Calculated properties

We ran r2SCAN+D3(BJ) on triclinic As5P3O12 (P1) (remark: doubtful) and found that its direction-averaged hole mass mh (harmonic mean) is 4.088 m_0. We ran r2SCAN+D3(BJ) on trigonal ordered ZrS1.4Se0.6 (P3m1) (remark: doubtful: the gap is so narrow that the bands may be inverted) and found that its direction-averaged hole mass mh (harmonic mean) is 0.279 m_0. When trigonal K3AgCr2O8 (P-3m1) is calculated with PBE (remark: doubtful), the direction-averaged hole mass mh (harmonic mean) is 5.334 m_0. When marcasite-type RuAs2 (-1.5% uniaxial strain along [010]) is calculated with r2SCAN, the direction-averaged hole mass mh (harmonic mean) is 0.212 m_0, the strain energy is 4.471 meV per atom and the stress along the uniaxial loading direction (positive for tension) is -5.715 GPa. When trigonal ordered Ga0.625Al0.375Se (P3m1) is calculated with r2SCAN+D3(BJ), the direction-averaged hole mass mh (harmonic mean) is 0.426 m_0. We ran LDA on PbZrO3 (Pm-3m) (remark: doubtful) and found that its direction-averaged hole mass mh (harmonic mean) is 0.451 m_0. We ran PBEsol on a 2D form of GaTe and found that its direction-averaged hole mass mh (harmonic mean) is 0.321 m_0. We ran optB88-vdW on trigonal ordered MoS1.25Se0.75 (P3m1) (remark: doubtful: the gap is so narrow that the bands may be inverted) and found that its direction-averaged hole mass mh (harmonic mean) is 0.940 m_0.